DFT results

When BiNbO4 (space group C2/c) is calculated with r²SCAN+D3(BJ), the formation energy is -2.31 eV/atom.
When TiNbCu4Al2 (space group Pmm2) is calculated with PBEsol, the formation energy is -0.14 eV/atom.